Task: estimate the LAK on r²SCAN geometries result for a Zn atom (neighbours O at 1.96, 2.02, 2.02 and 2.07 Å; nearest metal Zn at 3.17 Å; 2.24 Å from the defect) at interstitial H (charge +1; as a hydroxyl; nearest metals Zn at 2.2 Å, Zn at 2.5 Å, In at 2.6 Å, In at 2.6 Å and In at 2.8 Å) in amorphous In-Zn mixed oxide with a molar In-to-Zn ratio of 1:2 (remark: such values missed their lab check; a learned potential made the glass).
Answer: ⁶⁷Zn NQCC (C_Q) -14.1 MHz and asymmetry parameter η of the electric field gradient tensor 0.88

Q: What does HSE06 on r²SCAN geometries give for a Zn atom (bonded to 4 O; 2.30 Å from the defect) at an O vacancy (charge 0; the missing O was bonded to 1 Ga and 3 Zn; nearest metals Ga at 1.4 Å, Zn at 1.7 Å, Zn at 2.0 Å, Zn at 2.3 Å and Zn at 3.4 Å) in amorphous Ga-Zn mixed oxide with a molar Ga-to-Zn ratio of 1:5 (remark: such values missed their lab check; a learned potential made the glass; the sign means little, as η is near 1)?
A: The ⁶⁷Zn NQCC (C_Q) is 22.3 MHz.

Task: estimate the HSE06 on r²SCAN geometries result for a Zn atom (bonded to 4 O; 3.35 Å from the defect) at interstitial H (charge -1; as a hydroxyl; nearest metals Ga at 2.5 Å, Ga at 2.6 Å, Zn at 2.6 Å, Zn at 2.9 Å and Zn at 3.4 Å) in amorphous Ga-Zn oxide (Ga:Zn = 1:1) (remark: such values missed their lab check; a learned potential made the glass; metals trap two of the electrons; includes a lasting rearrangement of the glass).
Answer: ⁶⁷Zn NQCC (C_Q) -10.4 MHz

Q: What does DFT (r2SCAN) give for a Zn atom (bonded to 5 O; 3.39 Å from the defect) at interstitial H (charge -1; as H on metal; nearest metals Zn at 1.7 Å, Zn at 1.7 Å, Zn at 2.9 Å, Zn at 3.1 Å and Zn at 3.2 Å) in amorphous In-Zn oxide (In:Zn = 1:5) (remark: such values missed their lab check; a learned potential made the glass; usually not the lowest form at this charge)?
A: The ⁶⁷Zn NQCC (C_Q) is 24.6 MHz and the asymmetry parameter η of the electric field gradient tensor is 0.36.

Q: What does LAK on r²SCAN geometries give for a Zn atom (bonded to 4 O at 1.91 to 2.06 Å) (the 3rd highest in coupling of 3 such) in amorphous Ga-Zn oxide (Ga:Zn = 1:2) (defect-free, quenched sample 4) (remark: such values missed their lab check; a learned potential made the glass)?
A: The ⁶⁷Zn NQCC (C_Q) is -22.7 MHz.